Within PBE+D3(BJ), AlB2N2P (P-6m2) (at 3 GPa) is found to have a lattice constant a of 2.978 Å, a lattice constant c of 18.56 Å, a density of 2.508 g/cm³, a mean distance to the nearest neighbour of 1.719 Å, a shortest distance from N to its first shell of neighbours of 1.719 Å and a longest distance from N to its first shell of neighbours of 1.720 Å.